First-principles data

Compound & System & Functional & Remark & Result \\
\hline
oxygen vacancy with incorporated hydrogen near the interface of amorphous SiO2 on amorphous InGaZnO4, model 2 & 6.6 angstroms inside the InGaZnO4 (amorphous) from interface 1 & HSE06 hybrid DFT & one site in one model; a nearby site is lower; a lower state of another sort isn't counted; a lower structure may be missing; the passivant doesn't stay bonded at the defect; includes a wider rearrangement of the stack; its depth differs with its charge; not checked against measurements & binding energy (positive if bound) relative to a free H atom (Fermi level at the VBM of amorphous InGaZnO4) 7.09 eV; binding energy (positive if bound) relative to a free H atom (Fermi level at mid-gap of amorphous InGaZnO4) 5.77 eV \\
Ga-site W with added H close to the a-Al2O3/a-InGa3Zn2O8 interface & 0.6 angstroms inside the InGa3Zn2O8 (amorphous) from interface 1 & r2SCAN meta-GGA & one site in one model; includes a wider rearrangement of the stack; not checked against measurements & binding energy (positive if bound) relative to a free H atom (charge +2 before and after) 2.93 eV \\
Cu on Ga's site with added H near the interface of amorphous Al2O3 on amorphous InGaZnO4 & 1.9 Å into the amorphous InGaZnO4 from interface 1 & HSE06 hybrid DFT & one site in one model; an unsure charge correction; not checked against measurements & binding energy (positive if bound) relative to a free H atom (charge -1 before and after) 3.12 eV; binding energy (positive if bound) relative to a free H atom (Fermi level at the CBM of amorphous InGaZnO4) 3.46 eV \\
an O vacancy with added H near the interface of amorphous HfO2 on amorphous InGa3Zn2O8 & 0.1 Å into the amorphous HfO2 from interface 2 & HISS & one site in one model; not checked against measurements & binding energy (positive if bound) relative to a free H atom (charge +1 before and after) 2.80 eV \\